DFT results

formula; symmetry; case; functional; result
RhCo4Ni; P3m1; at 6 GPa; GGA-PBEsol; total magnetic moment per atom 1.25 μB per atom
orthorhombic SiGe; Imm2, orthorhombic; -; SevenNet-0 (machine-learned potential); lowest optical-branch frequency at the BZ center (negative for an imaginary mode) 89.62 1/cm